First-principles data

Formula, Symmetry, Theory, Remark, Formation energy [eV per atom]
PtNb2S4Se2, C2/m, optB86b-vdW, doubtful: it includes the strain energy of another functional's geometry, -0.92
Ba4Pt8AsP3, C222, r2SCAN meta-GGA, -, -1.02